{"formula": "amorphous InGaZnO4 quenched at 270 K/ps", "case": "O atom (bonded to 4 In at 2.15 to 2.21 Å), quenched structure 8, no defects", "xc": "r²SCAN with semicore states", "remark": "such values missed their lab check; a learned potential made the glass", "¹⁷O QCC (C_Q) [MHz]": -1.66}